DFT (r2SCAN) predicts that a tetragonal SrIr2As2(103) slab (I4/mmm) (terminated by Ir over As) has a mean in-plane tensile surface stress of 0.5 N/m.

r²SCAN+U predicts that an orthorhombic VPO4(001) slab (Cmcm) (terminated by a half layer of V over O) has a mean in-plane tensile surface stress of -0.8 N/m.

DFT (r2SCAN) predicts that a tetragonal LuPd2Si2(101) slab (I4/mmm) (terminated by a half layer of Lu over Pd) has a mean in-plane tensile surface stress of 0.6 N/m.

DFT (r2SCAN) predicts that a monoclinic ScRe2O6(001) slab (P21/c) (terminated by O over O and Re) has a mean in-plane tensile surface stress of 0.6 N/m.